Computed values

compound; space group; system; functional; minimum direct gap from r²SCAN-based G₀W₀ [eV]; direct QP gap minus fundamental QP gap (G_0W_0 from r2SCAN) [eV]
LuGaO3; P63cm, #185; start: r²SCAN; G0W0 from r2SCAN; 5.21; 0.00